Calculated properties

Compound, Case, Functional, Remark, Isotropic C-13 hyperfine coupling of the atom with the most spin (charge state 0) [MHz]
an O vacancy with added H near the interface of SiO2 on 4H-SiC(11-20), 0.6 Å into the amorphous SiO2 from interface 1, HSE06, one site in one model; the passivant doesn't stay bonded at the defect; this method missed its lab check, 104.3